Computed values

## Pb3CdSe2Te2 (R3m, no. 160)
PET-MAD-S 1.6 (machine-learned potential) results
formation energy: -0.57 eV per atom

## InAu2PdNi (P3m1, no. 156)
r2SCAN results
electronic density of states near the Fermi level (within about 0.4 eV): 0.609 states/eV per atom

## Ba2Ag2ZrSe4S (Cm)
GW (G₀W₀@r2SCAN) results
calculated minimum direct energy gap: 1.347 eV

## MoCu3Te4 (P-43m)
PBEsol+DMFT results
largest lasting magnetic moment of any d shell in the paramagnetic regime: 0.467 μB
maximum instantaneous local moment of a d shell: 1.863 μB
quasiparticle mass renormalisation: 1.171

## Cr2OTeBr2 (Pmmn), at 1 GPa
rVV10 results
lattice constant a: 3.360 angstrom
cell parameter along the b axis: 5.348 angstrom
cell length c: 14.63 angstrom
D_calc: 5.147 g/cm3
average nearest-neighbor distance: 2.366 angstrom

## Ni3O (P6322), on the lattice of Ni3N
PBEsol results
electronic density of states near the Fermi level (within about 0.2 eV): 1.302 states/eV per atom
spin polarization P close to the Fermi level: 5.30 %
C11: 226.0 GPa
C12: 340.8 GPa
C13: 209.4 GPa
C33: 287.5 GPa

## MoRbBr6 (R-3m, no. 166)
HSEsol results
magnetic moment: 0.12 μB per atom

## Al6Cu3Ru (P3m1, no. 156)
r2SCAN results
electronic density of states near the Fermi level (within about 0.2 eV): 0.194 states/eV per atom
VRH shear modulus G: 85.10 GPa
isotropic Young's modulus in the Voigt–Reuss–Hill (VRH) scheme: 208.4 GPa
C11: 237.9 GPa
C12: 81.40 GPa
C13: 49.45 GPa

## GeCl2Br2 (C2/c, no. 15), at 1.5 GPa
r2SCAN+D3(BJ) results
calculated band gap: 3.55 eV

## Au3Sc5 (P4/mmm, no. 123)
r2SCAN results
average volume per atom: 21.1 A^3/atom

## BiTi2LaO6 (I4mm, no. 107)
PBEsol results
remark: doubtful: two programs disagree under PBEsol
electronic density of states near the Fermi level (within about 0.2 eV): 0.403 states/eV per atom

## Ti5Al11 (P4mm), +3.6% uniaxial strain along [110], other dimensions held
EAM (force field) results
elastic strain energy: 12.02 meV atom⁻¹
uniaxial stress (tension positive): 5.787 GPa

## MoV2Ge2 (P4/mbm, no. 127), +2% biaxial strain in the (110) plane
LDA results
electronic density of states near the Fermi level (within about 0.2 eV): 0.951 states/eV per atom

## YGa2ScN4 (Pmm2, no. 25)
PBEsol results
remark: without LO-TO splitting
ω_max(Γ): 639 cm-1

## MgTiTe2 (P63/mmc), on the lattice of MgZrTe2
r2SCAN results
VRH shear modulus G: 31.61 GPa
isotropic Young's modulus in the Voigt–Reuss–Hill (VRH) scheme: 78.47 GPa
C11: 86.06 GPa
C12: 26.36 GPa
C13: 31.53 GPa
C33: 107.4 GPa

## SnAs (C2/m, no. 12)
rev-vdW-DF2 results
average volume per atom: 27.9 A^3/atom

## Y4Si5Ge3 (C2)
r2SCAN+SOC results
remark: doubtful: it includes the strain energy of another functional's geometry
formation energy: -0.56 eV per atom

## SnMg2SiAs4 (I-4, no. 82), +1% biaxial strain in the (100) plane
HSE06 results
calculated minimum direct energy gap: 1.862 eV
median optical transition energy E_med: 4.721 eV
elastic strain energy: 1.282 meV atom⁻¹
average in-plane stress (tensile positive): 0.813 GPa

## UY6O12 (R-3, no. 148)
N12 results
remark: doubtful: it includes the strain energy of another functional's geometry
formation energy: -3.52 eV per atom

## ZrTiZnGa (I-4m2)
PBEsol results
electronic density of states near the Fermi level (within about 0.2 eV): 0.788 states/eV per atom
mean magnitude of the group velocity on the Fermi surface: 3.214 10⁵ m/s

## SnFe2Zr (Fm-3m, no. 225)
WC results
longitudinal wave speed cL in a polycrystal: 6.027 km/s
transverse sound velocity vt of the polycrystalline aggregate: 3.410 km/s
elastic-constant Debye temperature TD: 461.5 K

## Ag2ZrCl6 (R-3)
RS-DDH results
calculated band gap: 4.53 eV

## ZnLiAs (P63mc, no. 186)
PBEsol results
D_calc: 4.989 g/cm3
average nearest-neighbor distance: 2.557 angstrom
lattice constant a: 4.123 angstrom
cell length c: 6.659 angstrom
average distance from the Li site to its 6 nearest neighbors: 2.704 angstrom
measured: ZnLiAs (zincblende, F-43m): density 4.58 g/cm³

## SiO2 (C2/m, no. 12)
r2SCAN results
harmonic mean of the directional hole effective masses: 2.064 m_0
VRH shear modulus G: 164.7 GPa
isotropic Young's modulus in the Voigt–Reuss–Hill (VRH) scheme: 406.9 GPa
ν_VRH: 0.235
longitudinal wave speed cL in a polycrystal: 10.81 km/s
measured: SiO2 (amorphous): longitudinal speed of sound 5968 m/s (293 K); SiO2 (amorphous, fused silica): Young's modulus 69 GPa (fiber); SiO2 (amorphous, vitreous): shear modulus 31.5 GPa, Poisson's ratio 0.17 (298 K)

## GaCl2 (Cm, no. 8)
r2SCAN results
remark: doubtful
effective mass of electrons: 1.44 m_0

## HfTiS3Se (Pm)
r2SCAN results
calculated band gap: 0.29 eV

## fcc Ar
r2SCAN+D3(BJ) results
effective mass of electrons: 0.57 m_0
measured: electron mass 0.45 m_e (solid, from Wannier series of methyl iodide impurity, impurity absorption spectra)

## La2Si2O7 (C2/m, no. 12)
r2SCAN results
remark: doubtful
harmonic mean of the directional hole effective masses: 1.226 m_0

## Nb3W2Ta3 (Imm2, no. 44), on the lattice of Ta3W2Mo3
PBEsol results
electronic density of states near the Fermi level (within about 0.2 eV): 0.961 states/eV per atom

## Bi2Ge3O9 (P63/m, no. 176)
TM results
calculated minimum direct energy gap: 3.196 eV

## Al4NiCoRu2 (P4/mmm, no. 123)
r2SCAN results
electronic density of states near the Fermi level (within about 0.2 eV): 0.458 states/eV per atom

## Al4Ga2N5As (P3m1, no. 156)
PBEsol results
average volume per atom: 12.2 A^3/atom